DFT results

1. HfO2/SiO2 on Si0.75Ge0.25(001) strained to Si, O atom (bonded to 2 Si at 1.62 to 1.64 Å with an angle of 131°; 4.7 Å from the defect's centre; 0.9 Å into the amorphous SiO2 from the Si0.75Ge0.25/SiO2 interface at the channel's upper face) at a Si vacancy with added 4 H (charge 0; 3.0 Å into the Si0.75Ge0.25 from the Si0.75Ge0.25/SiO2 interface at the channel's upper face) in a stack: PBEsol ΔSCF on HSE06 geometries (remark: atoms' shifts narrowly missed their lab check; one small model of the interface; the alloy is an ordered stand-in) ΔE_B(O 1s) relative to the same atom in the defect-free system 0.03 eV, contribution of initial-state effects to the oxygen 1s XPS shift compared with the same atom without the defect 0.01 eV, O 1s ΔBE, final-state part (with defect minus without, same atom) 0.02 eV
2. amorphous In-Ga mixed oxide with a molar In-to-Ga ratio of 2:1, In atom (bonded to 5 O; to 6 O without the defect; 2.39 Å from the defect) at an O vacancy (charge +2; the missing O was bonded to 3 In and 1 Ga; nearest metals In at 2.4 Å, Ga at 2.5 Å, In at 2.5 Å, In at 2.6 Å and Ga at 3.3 Å): DFT (r2SCAN) (remark: not checked against measurements; a learned potential made the glass; includes a lasting rearrangement of the glass; without the cell's charged background, about 0.2 eV higher per unit of positive charge; with the core hole its sign may differ) initial-state In 1s binding energy relative to the average for indium in the defect-free film 0.57 eV, initial-state indium 1s core-electron binding energy minus that of the same atom without the defect 0.41 eV